Simulation summary

compound, symmetry, functional, remark, result
orthorhombic NpLuO3, Pnma, r²SCAN+U, -, largest magnetic moment from the spin density integrated over an atomic sphere 3.36 Bohr magnetons; energy by which the best altermagnetic configuration is favored over the best non-altermagnetic one -3.4 meV per magnetic atom
trigonal SnLuSbO6, P312, r²SCAN, -, average QTAIM atomic volume of Lu 12.4 Å³; average QTAIM atomic volume of Sn 9.8 Å³; average QTAIM atomic volume of Sb 8.9 Å³; average QTAIM atomic volume of O 13.9 Å³
monoclinic CdCuIrH6, C2, r²SCAN, -, 1s-projected electron count per H site in the occupied bands 1.2; occupied H 1s band center relative to the valence band maximum -5.04 eV
rhombohedral InPt6Ba2As, R-3m, r²SCAN, -, reflection dip wavelength λ_dip 570 nm; reflectivity at the bottom of the spectral dip 47 %
Sc3Cu2Zn3, P-62m, r²SCAN, -, shear modulus of elasticity 38.3 GPa; Young's modulus of elasticity 100 GPa; Poisson ratio (ν) 0.31; crystallographic density D_x 5.54 g/cc; inverse volume compressibility 87.7 GPa; universal elastic anisotropy index 0.33
tetragonal Sn2Ni9W, P4/mmm, r²SCAN, -, reflectance at 450 nm 59 %; reflectance at 550 nm 57 %; reflectance at 633 nm 63 %; reflectance at 650 nm 64 %
LaScMoO6, P312, r²SCAN, -, band gap pressure coefficient 7.0 meV/GPa; calculated band-gap deformation potential dE_g/d ln V -0.91 eV; calculated volume deformation potential of the minimum direct band gap -0.38 eV; inverse volume compressibility 130 GPa
tetragonal Ga9Ru5Sm2, I4/mmm, r²SCAN, -, Fermi-level DOS projected onto Sm 5d orbitals (per eV per Sm atom) 0.17; Fermi-level DOS projected onto Ru 4d orbitals (per eV per Ru atom) 0.37; Fermi-level DOS projected onto Ga 4s orbitals (per eV per Ga atom) 0.008; Fermi-level DOS projected onto Ga 4p orbitals (per eV per Ga atom) 0.082
hexagonal PtNi, P-6m2, r²SCAN, -, Fermi-level DOS projected onto Ni 3d orbitals (per eV per Ni atom) 1.41; Fermi-level DOS projected onto Pt 5d orbitals (per eV per Pt atom) 0.64
AgIn(SeO4)2, R-3, r²SCAN, -, hole eff. mass (ab plane) 3.0 m_0
trigonal RuAgLiBr6, P-31c, HSE, -, calculated minimum direct energy gap 0.96 eV
tetragonal GaMg2AgSe4, I-42m, GW (G₀W₀@r²SCAN), -, calculated band-gap energy 3.0 eV
rhombohedral Co2Fe5, R-3m, r²SCAN, -, "plasma energy 6.19 eV; root-mean-square Fermi velocity 7.82 ×10⁵ m/s; ρλ 11.7 ×10⁻¹⁶ Ω m²; lowest Drude plasma frequency 5.99 eV; ω_p,max 6.30 eV; ρλ along the most favorable axis 11.1 ×10⁻¹⁶ Ω m²"
orthorhombic Ni8Ge2Si, Immm, r²SCAN, -, color coordinate L* 81; CIELAB a* 2; CIELAB b* 11; C* value in CIELAB color space 11
hexagonal Ga2In3NiY3, P-62m, r²SCAN, "metallic, and in good metals electrons carry most of the heat", "bulk/shear modulus ratio 1.40; longitudinal wave velocity 4.84 km/s; shear-wave speed c_s 2.92 km/s; average sound speed v_avg 3.23 km/s; Debye temperature 346 K; κ_L,min 0.77 W/(m·K)"
Ca2GdOsO6, C2/m, r²SCAN, -, m_e* (2° from a*) 0.67 m_0; electron effective mass along the b axis 1.1 m_0; m_e* (2° from [001]) 1.1 m_0
orthorhombic BeMgTe2, Pmn21, r²SCAN+rVV10, -, shear modulus of elasticity 22.5 GPa; Young's modulus of elasticity 58.2 GPa; Poisson ratio (ν) 0.30; crystallographic density D_x 4.36 g/cc; inverse volume compressibility 47.2 GPa; universal elastic anisotropy index 0.66
orthorhombic FeFr2Se2, Ibam, r²SCAN+rVV10, -, m_e*[001] 2.2 m_0; electron effective mass along the b axis 16 m_0; electron effective mass along the a axis 20 m_0
orthorhombic Ag3CuCa2, Fmmm, r²SCAN, -, ΔE_f -0.2 eV/atom
Ta5Co4P4, I4/m, r²SCAN, -, average QTAIM atomic volume of Ta 13.7 Å³; average QTAIM atomic volume of Co 10.5 Å³; average QTAIM atomic volume of P 14.8 Å³
monoclinic AuPt4Pd2, C2/m, r²SCAN, "metallic, and in good metals electrons carry most of the heat", "bulk/shear modulus ratio 4.59; longitudinal wave velocity 4.00 km/s; shear-wave speed c_s 1.65 km/s; average sound speed v_avg 1.86 km/s; Debye temperature 223 K; κ_L,min 0.65 W/(m·K)"
tetragonal MgNa2GeSe4, I-42m, r²SCAN, -, average QTAIM atomic volume of Na 10.4 Å³; average QTAIM atomic volume of Mg 6.8 Å³; average QTAIM atomic volume of Ge 14.8 Å³; average QTAIM atomic volume of Se 37.0 Å³
monoclinic Ba4Te3Br2, C2/m, r²SCAN+rVV10, -, electric field gradient (EFG) V_zz at bromine nuclei 1.71 ×10²¹ V/m²; Br-site field-gradient asymmetry parameter 0.59; magnitude of the Br quadrupole coupling constant 12.7 MHz; frequency of the uppermost Br NQR line 6.72 MHz
ZnMnCl6, P-31m, r²SCAN+U+rVV10, -, electric field gradient (EFG) V_zz at zinc nuclei -0.84 ×10²¹ V/m²; Zn-site field-gradient asymmetry parameter 0.00; magnitude of the Zn quadrupole coupling constant 2.48 MHz; frequency of the uppermost Zn NQR line 0.745 MHz; electric field gradient (EFG) V_zz at manganese nuclei 0.43 ×10²¹ V/m²; Mn-site field-gradient asymmetry parameter 0.00
rhombohedral Tl2MgC2O6, R-3, r²SCAN+rVV10, -, volume per atom 14 Å^3/atom
Sr2MgPd4Ge3, P-4m2, r²SCAN, -, color coordinate L* 82; CIELAB a* -2; CIELAB b* 14; C* value in CIELAB color space 15
Pb3Bi2O8, C2/m, r²SCAN, -, energy above the ground-state hull 100 meV atom⁻¹; cohesive energy E_c 3.80 eV/atom; crystallographic density D_x 8.71 g/cc; E_form (SOC) -0.921 eV/atom
cubic AuNi4Ho, F-43m, r²SCAN, -, average QTAIM atomic volume of Ho 13.6 Å³; average QTAIM atomic volume of Ni 12.2 Å³; average QTAIM atomic volume of Au 19.6 Å³
triclinic Hg2CuKCl8, P-1, r²SCAN+rVV10, -, calculated lowest direct bandgap including spin-orbit interaction 0.91 eV
Mo5GeB2, I4/mcm, r²SCAN, -, ρλ along the worst axis 10.5 ×10⁻¹⁶ Ω m²
orthorhombic C3F4, Pbcn, HSE, -, calculated band-gap energy 6.7 eV
orthorhombic CuYCaTe3, Cmcm, r²SCAN+rVV10 shifted to the HSE06 gap, -, refractive index extrapolated to infinite wavelength 2.93; ε_∞ 8.60; optical constant n at 589 nm 3.38; long-wavelength refractive-index anisotropy 0.032; double refraction for 589 nm light 0.086; optical absorption edge at 1 μm⁻¹ (direct transitions only) 1.76 eV